Simulation summary

HSE06 on r²SCAN+rVV10 geometries gives a slab model of the orthorhombic Pca21 Hf₀.₅Zr₀.₅O₂ (011) surface (free-standing, 8 cation layers) (polar axis c, Hf and Zr in alternate planes, at +1.5% biaxial strain, with 1 × (OH⁻ added on the positive face and H⁺ added on the negative face) per 39 Å² cell) (remark: not checked against measurements; sensitive to the arrangement of H) a vacuum level difference between the polar faces (positive minus negative) of 1.63 eV.
DD-RSH-CAM predicts that a W interstitial defect in cubic yttrium oxide [Ia3̄] (remark: a lower state may be missing; spin-orbit coupling matters here, and is left out; less sure for a partly filled d or f shell; an unsure finite-size correction; a charge may not be stable; the host's gap may be too wide; this method missed its lab check) has a (6+/5+) transition level above the valence band of 2.44 eV and a (6+/5+) transition level below the conduction band of 4.64 eV.
PBEsol (partly with r²SCAN force constants) + T-matrix and Boltzmann transport gives a substitutional Y dopant in diamond (carbon) (charge-neutral paramagnetic centers with 1 unpaired electron, N_def = 1×10^20 cm^-3) (remark: the same calculation in r2SCAN missed its lab check; leaves out scattering by the defect's spin or reorientation; from a small supercell, whose images affect the defect strongly; rough, as an atom is too loosely held to be harmonic; rough, as its distortion may be an artifact of one k-point) a lattice thermal conductivity reduction at 300 K of 86 % and a Δ(1/κ) at 300 K of 2.6 m K/kW.
HSE06 on r²SCAN geometries gives an In atom (neighbours O at 2.10, 2.11, 2.12, 2.18 and 2.37 Å; nearest metal Zn at 3.05 Å; 5.3 Å from the defect) at an O vacancy (charge +1; the missing O was bonded to 3 In and 1 Zn; nearest metals In at 1.6 Å, In at 2.0 Å, In at 2.8 Å, Zn at 2.8 Å and Zn at 3.3 Å) in low-density amorphous structure of InGaZnO₄ at 5.24 grams per cubic centimetre (remark: a learned potential made the glass; this form is never the stable one in HSE06) a Ns↑ − Ns↓ in the atom's PAW sphere of 0.002 electrons, a p-orbital spin population in the atom's PAW sphere of 0.003 electrons and a nd↑ − nd↓ in the atom's PAW sphere of 0.001 electrons.
r²SCAN ΔSCF predicts that a complex of a N-on-O antisite and a missing O atom in sinoite (disilicon dinitride oxide) (charge +1, atom: N with 3 Si at 1.65 to 1.76 Å, 2.7 Å from the defect) (remark: such values missed their lab check) has a N 1s binding energy shift with respect to the pristine bulk of 1.42 eV, an initial-state term of ΔEB(N 1s) (defective minus perfect crystal) of 1.56 eV and a final-state relaxation contribution to the N 1s BE shift from the perfect-lattice value of -0.14 eV.
optB88-vdW//rev-vdW-DF2 predicts that H* on Si-terminated CoSi₂(111) with Cl preadsorbed at a coverage of 8.1 nm⁻² (surface cell area 1.12 nm²) (remark: the same calculation in rev-vdW-DF2 missed its lab check on clean surfaces; the surface itself rearranges) has a ΔEf (vs. H₂(g)) of -0.10 eV and a ΔE_ads relative to the clean surface (positive = weaker adsorption) of 0.20 eV.
rev-vdW-DF2 predicts that a bilayer of WSSe (Se-W-S from the bottom) on WSSe (S-W-Se from the bottom) midway between AbA BaB and AbA CbC stacking (sites lettered from the bottom, anions in capitals) (remark: not checked against measurements; sensitive to the choice of valence shells) has an E − E(AbA BaB) of 27.62 meV per unit cell and a perpendicular distance between facing atomic planes of neighbouring layers of 3.371 angstrom.
r²SCAN on PBEsol geometries gives Pd lattice sites left vacant at random in palladium monosilicide (PdSi) [Pnma] (6.2 defects per 100 lattice sites, i.e. 12% of the Pd sublattice) (remark: a cell changed shape, which a film might not allow) a DOS at EF of 0.26 states/(eV atom).
RPBE on r²SCAN+rVV10 geometries predicts that single Ag atom on freestanding pristine monolayer 1H-WSe₂ (remark: not checked against measurements) has an energy barrier for passing through the monolayer from the landing site of 5.38 eV.
ωB97M-V//ωB97X-D3(BJ) predicts that the gas-phase dissociative electron attachment e⁻ + FeI(CO)3 → Fe(CO)3⁻ + I (remark: not checked against measurements; a ground state's spin is unsure) has a thermochemical threshold at 0 K of 1.14 eV.
r²SCAN gives a pair of substitutional aluminum (replacing iridium) and interstitial nitrogen atoms in iridium (Ir) [Fm3̄m] (supercell, N_sites = 108) (remark: not checked against measurements; the interaction reaches far, so further shells and periodic images may matter; only an order of magnitude, with no vibrational entropy) a base-10 logarithm of the mass-action constant for pair formation at 100 °C (dilute solution, concentrations per host atom) of 7.7 and a base-10 logarithm of the mass-action constant for pair formation at 400 °C (dilute solution, concentrations per host atom) of 4.5.
optB86b-vdW on r²SCAN geometries gives vacancy-assisted Co migration in diniobium nitride (Nb₂N) [P3̄1m] (substitutional on the Nb site, paired with V_Nb) (remark: the same calculation in r2SCAN missed its lab check; a lower path may be missing) a Q at fixed vacancy concentration of 2.25 eV.